Calculated properties

| compound | symmetry | theory | remark | result |
|---|---|---|---|---|
| monoclinic YScIn2N4 | P2/m, no. 10 | DFT (PBEsol) | - | Hill shear modulus 97.93 GPa; E_Hill 249.3 GPa; Poisson's ratio νH in the Hill approximation 0.273; polycrystalline longitudinal elastic wave velocity vl 6.750 km/s; polycrystalline shear wave velocity 3.772 km/s |
| hexagonal MgZnIn | P-62m, no. 189 | PET-OMAD-S (machine-learned potential) | - | Hill shear modulus 19.24 GPa; E_Hill 51.39 GPa; single-crystal elastic constant C11 84.63 GPa; single-crystal elastic constant C12 38.37 GPa; single-crystal elastic constant C13 42.53 GPa; single-crystal elastic constant C33 59.20 GPa |
| Nb2WMo4 | R3m | SevenNet-l3i5 (machine-learned potential) | - | Hill shear modulus 41.66 GPa; E_Hill 118.3 GPa; single-crystal elastic constant C11 303.9 GPa; single-crystal elastic constant C12 223.2 GPa; single-crystal elastic constant C13 214.7 GPa; single-crystal elastic constant C33 297.2 GPa |
| tetragonal FePt2In | P4/mmm, no. 123 | PET-OMat-S (machine-learned potential) | not the ground state | Hill shear modulus 36.58 GPa; E_Hill 102.1 GPa; single-crystal elastic constant C11 191.8 GPa; single-crystal elastic constant C12 146.2 GPa; single-crystal elastic constant C13 150.8 GPa; single-crystal elastic constant C33 198.1 GPa |
| SrCa3Ag6Ga2 | R3m | PET-OMat-S (machine-learned potential) | - | Hill shear modulus 20.61 GPa; E_Hill 54.28 GPa; single-crystal elastic constant C11 85.84 GPa; single-crystal elastic constant C12 37.09 GPa; single-crystal elastic constant C13 30.05 GPa; single-crystal elastic constant C33 79.19 GPa |
| tetragonal NbVMo2 | P4/mmm, no. 123 | PET-OMAD-S (machine-learned potential) | - | Hill shear modulus 56.91 GPa; E_Hill 156.4 GPa; single-crystal elastic constant C11 278.2 GPa; single-crystal elastic constant C12 196.6 GPa; single-crystal elastic constant C13 146.6 GPa; single-crystal elastic constant C33 329.7 GPa |
| tetragonal WTi2Pt | P4/mmm, no. 123 | EAM (force field) | - | Hill shear modulus 62.94 GPa; E_Hill 170.7 GPa; single-crystal elastic constant C11 320.3 GPa; single-crystal elastic constant C12 109.0 GPa; single-crystal elastic constant C13 168.7 GPa; single-crystal elastic constant C33 241.2 GPa |
| CsRbMg2P2 | P4mm | PET-OMAD-S (machine-learned potential) | - | Hill shear modulus 17.07 GPa; E_Hill 41.45 GPa; single-crystal elastic constant C11 63.90 GPa; single-crystal elastic constant C12 9.27 GPa; single-crystal elastic constant C13 13.97 GPa; single-crystal elastic constant C33 28.17 GPa |